Calculated properties

[HSE06] tetragonal Au4Pd4Cr(1 1 0) slab (I4/mmm, no. 139), film thickness 11.9 Å (remark: not the ground state): work function = 5.03 eV
[SOGGA] tetragonal SnCo2Zr2(1 0 1) slab (P4/mbm, no. 127), film thickness 11.9 Å: work function = 3.62 eV
[r2SCAN] monoclinic BaAsF(0 1 0) slab (C2/m, no. 12), film thickness 4.5 Å: work function = 2.76 eV
[PBEsol] tetragonal Ho2SbO2(1 0 1) slab (I4/mmm, no. 139), film thickness 3.6 Å: work function = 3.89 eV
[r²SCAN+SOC] monoclinic Ga2Pd6Sc(0 1 0) slab (C2/m, no. 12), film thickness 4.5 Å: work function = 4.47 eV
[LDA+SOC] BaAg2VS4 (I222), (010) surface, 3.5 Å film: work function = 4.44 eV
[PBEsol] tetragonal Al5Ag3(1 1 0) slab (P4/mmm, no. 123), film thickness 4.0 Å (remark: doubtful): work function = 4.44 eV
[HISS] monoclinic Zn13Ni(1 0 0) slab (C2/m, no. 12), film thickness 10.4 Å: work function = 4.56 eV
[HSE06] ZrTa3Al2C2 (P3m1), (11-20) surface, 7.8 Å film: work function = 3.40 eV
[r2SCAN] cubic MnW2Ti(1 1 0) slab (F-43m, no. 216), film thickness 10.8 Å (remark: doubtful): work function = 4.74 eV
[PBEsol] tetragonal PdRu2Hf3(1 0 1) slab (P4/mmm, no. 123), film thickness 12.1 Å: work function = 3.77 eV
[PBEsol] Mg4ZrAg5 (P4/mmm), (110) surface, 6.8 Å film: work function = 3.96 eV
[HSEsol] Hf3Nb2C3N2 (I4/mmm), (001) surface, 11.3 Å film: work function = 3.60 eV
[r2SCAN] orthorhombic Al6Rh5Ru(0 0 1) slab (Immm, no. 71), film thickness 12.6 Å: work function = 4.79 eV
[r2SCAN] orthorhombic Al6RhIr5(0 1 0) slab (Cmmm, no. 65), film thickness 19.0 Å: work function = 5.09 eV
[WC] NbMoPt4 (Pmmm), (110) surface, 4.5 Å film: work function = 4.76 eV